{"compound": "BaCu2InS4", "space_group": "I222", "method": "DFT-r2SCAN", "volume [Å³ per atom]": 22.3}
{"compound": "Ga2NAs", "space_group": "R3m", "system": "at 3 GPa", "method": "PET-OMAD-S (machine-learned potential)", "volume [Å³ per atom]": 16.1}
{"compound": "CrMn2Ni", "space_group": "Fm-3m", "system": "+3.6% biaxial strain in the (001) plane", "method": "MEAM (force field)", "volume [Å³ per atom]": 12.2}
{"compound": "La2Ag3Ga", "space_group": "Cm", "method": "DFT-PBEsol", "volume [Å³ per atom]": 22.9}
{"compound": "ordered Sn0.375Ge0.25Si0.375", "space_group": "P3m1", "method": "DFT-r2SCAN", "volume [Å³ per atom]": 26.0}
{"compound": "YSc2GaO", "space_group": "P4/mmm", "method": "DFT-r2SCAN", "volume [Å³ per atom]": 17.8}
{"compound": "InAlPSb", "space_group": "Pmm2", "system": "-3% biaxial strain in the (001) plane", "method": "DFT-PBEsol", "volume [Å³ per atom]": 26.1}
{"compound": "Sr3OSe2", "space_group": "P-3m1", "method": "DFT (LDA)", "volume [Å³ per atom]": 24.1}
{"compound": "NOClF4", "space_group": "I4cm", "method": "r2SCAN+D3(BJ)-ATM", "volume [Å³ per atom]": 14.0}
{"compound": "CsBaN3O6", "space_group": "R3", "method": "r2SCAN-L", "volume [Å³ per atom]": 18.5}
{"compound": "Sc2SbSe", "space_group": "P4/mmm", "method": "rev-vdW-DF2", "volume [Å³ per atom]": 22.7}
{"compound": "Sn3Ge4C3", "space_group": "Cm", "method": "DFT-HSE06", "volume [Å³ per atom]": 17.7}
{"compound": "BaAuZnGe2", "space_group": "I4mm", "method": "DFT (LDA)", "volume [Å³ per atom]": 21.2}
{"compound": "RhIr2Al3", "space_group": "P4/mmm", "method": "vdW-DF-C09", "volume [Å³ per atom]": 13.5}
{"compound": "In5GaN6", "space_group": "C222", "method": "DFT-r2SCAN", "volume [Å³ per atom]": 14.8}
{"compound": "FeIn3", "space_group": "P42/mnm", "method": "BEEF-vdW", "volume [Å³ per atom]": 22.0}
{"compound": "RbGaGe", "space_group": "P6_3/mmc", "method": "rSCAN", "volume [Å³ per atom]": 30.2}
{"compound": "Au3AsTe4", "space_group": "I-42m", "method": "r2SCAN+D4", "volume [Å³ per atom]": 30.3}
{"compound": "CdIr2Sn2", "space_group": "P-3m1", "method": "SCAN", "volume [Å³ per atom]": 19.0}
{"compound": "Ca2Cu2SbAs", "space_group": "P-6m2", "method": "HISS", "volume [Å³ per atom]": 21.9}
{"compound": "PdMgSn", "space_group": "F-43m", "method": "DFT-r2SCAN", "volume [Å³ per atom]": 20.9}
{"compound": "barium tungstate", "space_group": "P2_1/m", "method": "DFT (LDA)", "volume [Å³ per atom]": 13.8}
{"compound": "LiHfRhGe", "space_group": "F-43m", "method": "DFT-PBEsol", "volume [Å³ per atom]": 14.6}
{"compound": "Hf2PdIn", "space_group": "P4/mmm", "method": "r2SCAN-L", "volume [Å³ per atom]": 19.7}